First-principles data

cubic TiS2 in Fd-3m, -2.25% biaxial strain in the (110) plane, other dimensions held by PBEsol0 → strain-induced change in total energy 9.542 meV atom⁻¹, mean in-plane normal stress in the tension-positive convention -3.709 GPa
Tl2Ga2AlSb5 in R3m by r²SCAN+SOC → ΔEf -0.09 eV/atom
ilmenite-type MgGeO3 in R-3, +3% biaxial strain in the (10-10) plane, other dimensions held by rigid-ion Morse (force field) → minimum optical phonon frequency ω_min at the Γ point (imaginary modes negative) 171.9 cm^-1
BeZn5S4Se2 in P3m1 by r²SCAN+rVV10 → calculated minimum vertical band gap 2.333 eV
SnSiGe2 in P3m1 by r2SCAN → density of states N(E) averaged over approximately EF ± 0.2 eV 0.046 states/eV per atom
SrCr2C2 in I4/mmm by MACE-MPA-0 (machine-learned potential) → elastic stiffness coefficient c44 3.94 GPa, Poisson's ratio from the Hill-averaged bulk and shear moduli 0.377, polycrystalline longitudinal elastic wave velocity vl 5.315 km s⁻¹, S-wave velocity of the polycrystalline material 2.358 km s⁻¹, Debye temperature from elastic constants 325.3 K
2H-MoTe2 in P63/mmc, -0.5% uniaxial strain along [0001] by r²SCAN+rVV10 → average transverse strain 0.042 %
Pd2Tl3 in P-3m1, -2.4% biaxial strain in the (10-10) plane, other dimensions held by PET-OMat-S (machine-learned potential) → strain-induced change in total energy 12.22 meV atom⁻¹, mean in-plane normal stress in the tension-positive convention -3.841 GPa